GaAu$_2$Ba$_5$ (space group Fmmm) by DFT (PBEsol) → cell parameter a 12.30 Å, b-axis length 12.30 Å, unit-cell edge length c 15.45 Å
Ca4MgGa3 (space group P4/mmm), Al substituting for Ga (site 1 of 3), 1 in 12 by r2SCAN meta-GGA → cell parameter a 5.227 Å, unit-cell edge length c 7.489 Å, mean distance between the dopant and its 8 nearest neighbours 3.204 Å, volume change per atom 0.350 %
Nb (niobium) (space group Im-3m), substitutional Zn, 1 in 32 by r2SCAN meta-GGA → cell parameter a 3.297 Å, mean distance between the dopant and its 8 nearest neighbours 2.843 Å, volume change per atom -0.703 %
Tl4PbTe3 (space group I4/mcm) by r2SCAN meta-GGA → cell parameter a 8.951 Å, unit-cell edge length c 13.34 Å [observed: a = 8.841 Å (tetragonal)]
BaScB2O6 (space group R-3), Ge substituting for B, 1 in 8 by r2SCAN meta-GGA → cell parameter a 5.217 Å, unit-cell edge length c 16.98 Å, mean distance between the dopant and its 3 nearest neighbours 1.679 Å, volume change per atom 1.926 %
CdZn7O8 (space group Amm2), In substituting for Zn (site 1 of 4), 1 in 14 by r2SCAN meta-GGA → cell parameter a 6.654 Å, b-axis length 7.886 Å, unit-cell edge length c 8.012 Å, mean distance between the dopant and its 4 nearest neighbours 2.086 Å, volume change per atom 2.371 %
In3GaAl4N8 (space group R-3m), P substituting for N (next to 6 Al), 3.12% P by r2SCAN meta-GGA → cell parameter a 3.076 Å, unit-cell edge length c 60.63 Å, mean distance between the dopant and its 6 nearest neighbours 2.296 Å, volume change per atom 3.332 %
As$_2$Se$_3$ (arsenic triselenide) (space group C2/m), Ru substituting for As (6-fold site), 1 in 12 by r2SCAN+rVV10 → cell parameter a 13.54 Å, b-axis length 3.721 Å, mean distance between the dopant and its 6 nearest neighbours 2.508 Å
AgCo (space group P-3m1), Ni substituting for Co (3-fold site), 25% Ni by DFT (PBEsol) → cell parameter a 2.682 Å, unit-cell edge length c 17.65 Å, mean distance between the dopant and its 3 nearest neighbours 2.383 Å, volume change per atom 0.020 %
CoTa$_2$ (space group I4/mcm), Al substituting for Co, 1 in 8 by r2SCAN meta-GGA → cell parameter a 6.126 Å, unit-cell edge length c 4.972 Å, mean distance between the dopant and its 10 nearest neighbours 2.649 Å, volume change per atom 1.673 %
AgAlS$_2$ (silver aluminum sulfide) (space group P3m1), Ca substituting for Ag, 11.1% Ca by r2SCAN meta-GGA → cell parameter a 3.526 Å, unit-cell edge length c 7.006 Å, mean distance between the dopant and its 4 nearest neighbours 2.681 Å, volume change per atom 3.102 %
skutterudite Ru$_4$YP$_{12}$, Sb substituting for P, 1 in 24 by r2SCAN meta-GGA → cell parameter a 8.111 Å, mean distance between the dopant and its 4 nearest neighbours 2.517 Å, volume change per atom 2.210 %
Au$_2$ThK$_2$Te$_4$ (space group C2/m), Bi substituting for Te (next to 2 Au), 1 in 16 by r2SCAN meta-GGA → cell parameter a 17.35 Å, b-axis length 4.555 Å, unit-cell edge length c 8.470 Å, mean distance between the dopant and its 2 nearest neighbours 2.761 Å, volume change per atom -0.268 %
Zn$_5$Hg$_2$MgS$_8$ (space group P3m1), Sb substituting for Zn (site 4 of 5), 1 in 15 by r2SCAN meta-GGA → cell parameter a 3.936 Å, unit-cell edge length c 26.09 Å, mean distance between the dopant and its 4 nearest neighbours 2.754 Å, volume change per atom 2.072 %
Nb2W2Se5Te3 (space group P1), Bi substituting for Te (site 3 of 3), 1 in 6 by r2SCAN+D3(BJ) → cell parameter a 3.406 Å, b-axis length 5.958 Å, unit-cell edge length c 13.98 Å, mean distance between the dopant and its 3 nearest neighbours 3.007 Å, volume change per atom -0.674 %
TiSi$_3$TaC$_5$ (space group P3m1), B substituting for C (site 2 of 5), 1 in 20 by r2SCAN meta-GGA → cell parameter a 3.210 Å, unit-cell edge length c 13.22 Å, mean distance between the dopant and its 4 nearest neighbours 1.972 Å, volume change per atom 1.081 %
In$_2$Cu$_2$NiPdZr$_2$ (space group P-4m2), Li substituting for Cu (site 2 of 2), 1 in 8 by r2SCAN meta-GGA → cell parameter a 4.513 Å, unit-cell edge length c 6.478 Å, mean distance between the dopant and its 8 nearest neighbours 2.836 Å, volume change per atom 0.231 %
L12 triiron aluminide by r2SCAN meta-GGA → cell parameter a 3.643 Å, mass density 6.680 g/cm³, average nearest-neighbor distance 2.576 Å, mean Al–neighbor distance (12 nearest neighbors) 2.576 Å [observed: Fe3Al (Fm-3m): density = 6.72 g/cm³]
V$_2$CrS$_4$ (space group P-1), I substituting for S (5-fold site), 1 in 16 by DFT (PBEsol) → cell parameter a 3.199 Å, b-axis length 5.820 Å, unit-cell edge length c 6.382 Å, mean distance between the dopant and its 5 nearest neighbours 2.659 Å, volume change per atom 3.277 %
RuNiSi (space group Pnma) by r2SCAN meta-GGA → cell parameter a 5.504 Å, b-axis length 3.708 Å, unit-cell edge length c 6.960 Å, mass density 8.785 g/cm³, average nearest-neighbor distance 2.322 Å, minimum atomic pair distance r$_{min}$ 2.263 Å
Zn$_2$CdSTe$_2$ (space group Imm2) by HSE06 hybrid DFT → cell parameter a 4.254 Å, b-axis length 4.309 Å, unit-cell edge length c 18.14 Å, mass density 5.299 g/cm³, average nearest-neighbor distance 2.565 Å, minimum atomic pair distance r$_{min}$ 2.441 Å
In$_2$Hf$_4$BN (space group P-3m1), Al substituting for B, 1 in 4 by r2SCAN meta-GGA → cell parameter a 3.348 Å, unit-cell edge length c 14.95 Å, mean distance between the dopant and its 6 nearest neighbours 2.572 Å, volume change per atom 1.670 %
In4NP2As (space group Pmm2) by r2SCAN meta-GGA → cell parameter a 4.043 Å, b-axis length 8.177 Å, unit-cell edge length c 5.657 Å
SnMn$_2$CaO$_6$ (space group R3), In substituting for Sn, 1 in 4 by r2SCAN meta-GGA → cell parameter a 5.279 Å, unit-cell edge length c 14.02 Å, mean distance between the dopant and its 6 nearest neighbours 2.193 Å, volume change per atom -1.800 %
Al$_2$GaSb$_3$ (space group P2) by r2SCAN meta-GGA → cell parameter a 6.168 Å, b-axis length 6.170 Å, unit-cell edge length c 9.730 Å
CuCo$_4$ (space group P-6m2) by r2SCAN meta-GGA → cell parameter a 2.471 Å, unit-cell edge length c 20.50 Å
Mg$_2$SiO$_4$ (magnesium orthosilicate) (space group Cmc2$_1$) by r2SCAN meta-GGA → cell parameter a 2.764 Å, b-axis length 9.376 Å, unit-cell edge length c 9.365 Å
Fe3Si (space group Fm-3m), Be substituting for Si, 1 in 8 by r2SCAN meta-GGA → cell parameter a 5.613 Å, mean distance between the dopant and its 8 nearest neighbours 2.397 Å, volume change per atom -0.430 %
Ti$_2$LaKO$_6$ (space group P4/mmm), N substituting for O (site 3 of 3), 16.7% N by DFT (PBEsol) → cell parameter a 3.896 Å, unit-cell edge length c 7.929 Å, mean distance between the dopant and its 2 nearest neighbours 1.945 Å, volume change per atom 2.065 %
Ga$_2$Mg$_5$Ca (space group Immm), Ge substituting for Ga, 1 in 6 by r2SCAN meta-GGA (remark: doubtful: the k-mesh, or the interpolation on it, may be too coarse) → cell parameter a 4.318 Å, b-axis length 8.246 Å, unit-cell edge length c 10.30 Å
mullite-type Al$_4$Bi$_2$O$_9$, Sb substituting for Bi, 1 in 4 by HSE06 hybrid DFT → cell parameter a 7.753 Å, b-axis length 8.068 Å, unit-cell edge length c 5.694 Å, mean distance between the dopant and its 4 nearest neighbours 2.100 Å, volume change per atom -0.531 %
HfCo4Ga3 (space group P4/mmm) by r2SCAN meta-GGA → cell parameter a 4.041 Å, unit-cell edge length c 6.064 Å, mass density 10.45 g/cm³, average nearest-neighbor distance 2.499 Å, mean Co–neighbor distance (14 nearest neighbors) 2.694 Å